Computed values

[r2SCAN] Al4Sc2Ba6O15 (P2/c): phonon free energy Fph(50 K) = 62 meV atom⁻¹, phonon free energy Fph(100 K) = 60 meV atom⁻¹, phonon free energy Fph(200 K) = 48 meV atom⁻¹, phonon free energy Fph(298 K) = 29 meV atom⁻¹, phonon free energy Fph(600 K) = -67 meV atom⁻¹, phonon free energy Fph(1000 K) = -251 meV atom⁻¹
[PBEsol+SOC] Zn2AuRhBa4 (P-6m2): electrical resistivity along the a axis at 300 K = 73 μΩ cm, c-axis resistivity at 300 K = 92 μΩ cm